[RPBE] IrGaSn2 (Cmce), (100) face, slab: large: CH3 adsorption energy (RPBE) = 0.90 eV